Calculated properties

When the (100) facet of H1 Rb1 S1 (Cmcm) (slab thickness = 7.3 Å) is calculated with HSE, the slab thickness d between the centres of the outermost atoms is 6.638 angstrom and the minimum interatomic distance is 1.336 angstrom.

We ran r²SCAN on a neutral F interstitial in ScNiF5 (C2/c) (28-atom cell) (remark: not the ground state) and found that its cell spin magnetic moment is 9 μB and its maximum local spin moment is 2.000 μB.

We ran r2SCAN+rVV10 on the (001) facet of Ni5Si (nickel silicide) (Pmmn) (slab thickness = 9.8 Å) and found that its density of states within about 0.2 eV of the Fermi energy is 0.929 states/eV per atom, its spin polarization P close to the Fermi level is -45.21 % and its maximum local spin moment is 0.632 μB.

When RbMgIrCl6 (rubidium magnesium iridium chloride) (P312) is calculated with HSE (remark: doubtful), the directionally averaged hole effective mass (harmonic mean) is 3.459 m₀.

When the (100) facet of Zr-In compound Zr5In (Cmmm) (slab thickness = 4.4 Å) is calculated with r²SCAN, the surface formation energy is 1.5 J/m^2.

We ran r2SCAN+SOC on the Sr-Ni-Ga compound SrNi2Ga9 (P6/mmm) and found that its density of states within about 0.4 eV of the Fermi energy is 0.320 states/eV per atom.

We ran HSE on a tin substitutional on bismuth in Au-Bi compound Au7Bi (Fm-3m) (site fraction 1/4) (remark: doubtful) and found that its substitution energy is -0.7 eV.

When the (100) surface of Rh2CoSn (I4/mmm) (4.0 Å film) is calculated with PBEsol+SOC, the electron work function is 4.7 eV.

We ran PET-OMAD-S (machine-learned potential) on a neutral tantalum vacancy (site 3 of 4) in Ta-Ru compound Ta15Ru (Pm-3m) (32-site supercell, μ_Ru at the Ru-rich limit) and found that its formation energy is 3.1 eV.

We ran r²SCAN on ScMnS2 (scandium manganese sulfide) (P4/mmm) and found that its calculated density is 3.876 g/cm3, its average nearest-neighbor distance is 2.597 angstrom, its average distance d_avg from Sc to the 6 nearest atoms is 2.599 angstrom and its average distance d_avg from Mn to the 6 nearest atoms is 2.599 angstrom.

When V substituting for Y in CaY2O4 (Cmcm) (1 in 8) is calculated with HSE, the cell length a is 3.266 angstrom, the cell parameter along the b axis is 10.84 angstrom, the unit cell dimension c is 10.77 angstrom, the average distance from the dopant site to its 6 nearest neighbors is 2.122 angstrom and the atomic volume change ΔΩ/Ω_0 is -3.159 %.

We ran HSE on the (11-20) facet of Co-Pd-Ni compound CoPdNi2 (P3m1) (slab thickness = 3.9 Å) (remark: doubtful: the run may have ended in a false, metastable or unconverged electronic or spin state) and found that its density of states within about 0.2 eV of the Fermi energy is 0.207 states/eV per atom, its spin polarization P close to the Fermi level is -13.38 % and its maximum local spin moment is 2.239 μB.